Simulation summary

According to LAK ΔSCF on r2SCAN geometries, an O atom (of a hydroxyl; neighbours Zn at 2.06 Å (which has 4 O), In at 2.11 Å (5 O), Zn at 2.26 Å (5 O); H at 0.978 Å; 0.98 Å from the defect) at interstitial H (charge +1; as a hydroxyl; nearest metals Zn at 2.2 Å, Ga at 2.4 Å, Zn at 2.6 Å, Zn at 2.7 Å and In at 2.7 Å) in amorphous InGaZnO4 (cooled at 270 K/ps) (remark: a learned potential made the glass; without the cell's charged background, about 0.2 eV higher per unit of positive charge) has a XPS chemical shift ΔEb of the O 1s level relative to its mean in the defect-free film of 1.36 eV.